When the Σ53 (950)[001] symmetric tilt grain boundary in bcc Ta is calculated with DFT-r2SCAN (remark: may depend on the cell's size), the shortest Ta-Ta distance is 2.59 Å.